Simulation summary

CrMo3C2N2 in P-3m1, (11-20) surface, 7.1 Å film; LDA (remark: doubtful); DOS within ~0.2 eV of EF: 0.656 states/eV per atom
rock-salt TiN in Fm-3m; PBE; DOS within ~0.2 eV of EF: 0.408 states/eV per atom; average Fermi velocity: 7.225 10⁵ m/s